Simulation summary

Within r²SCAN+rVV10, C2 Ta1 Ti3 (R-3m, No. 166) is found to have a volumetric mass density of 7.27 g/cm³, an energy above the convex hull of competing phases of 65 meV atom⁻¹, an E_coh of 7.12 eV atom⁻¹ and a density of states at the Fermi level of 0.72 per eV per atom.

Within OFR2, Hf1 N5 Zr5 (C2/m, No. 12) is found to have a formation enthalpy of -1.8 eV atom⁻¹.

Pt3SnC32S16F48 (P-1) (no spin) was studied in r²SCAN+D4, where its formation enthalpy equals -1.1 eV atom⁻¹.

Within r²SCAN, Bi1 Cu1 Pt1 S2 (Cmc21, No. 36) is found to have a calculated bandgap energy of 0.0 eV.